rev-vdW-DF2 gives InGaTeS in Pm a volume of 28.7 A^3/atom.
SOGGA gives Co8P8Te5Se3 in P1 a volume of 15.3 A^3/atom.
r2SCAN+rVV10 gives Cu2Ni3Ge2 in R-3m a volume of 12.0 A^3/atom.
HSE06 hybrid DFT predicts that Rb2KRhCl6 in P-3m1 has a volume of 34.2 A^3/atom.
r2SCAN meta-GGA predicts that Sc4InSeS2 in P2/m has a volume of 20.1 A^3/atom.
DFT (PBEsol) gives Ru2IrRhCo3 in Pm a volume of 12.4 A^3/atom.
BEEF-vdW gives Li4MgZnCd2As4 in I-42m a volume of 20.3 A^3/atom.
HSEsol gives Au2In2SnBi in Cm a volume of 24.6 A^3/atom.